DFT results

Sr2Cu2MgO2Se2 (I4/mmm) | r2SCAN+rVV10 | formation energy per atom: -1.91 eV per atom